MoZn7 [Fm-3m], (111) surface by DFT-r2SCAN → surface energy 1.21 J m-2
L21 Co<sub>2</sub>NbAl by DFT-r2SCAN → G 111 GPa, Young's modulus (Y) 282 GPa
Ta<sub>5</sub>Ga<sub>3</sub>B [P6<sub>3</sub>/mcm] by DFT-r2SCAN → E<sub>f</sub> -0.50 eV atom⁻¹
In<sub>2</sub>AsP [P-4m2], (111) slab by DFT-r2SCAN → surface energy 0.83 J m-2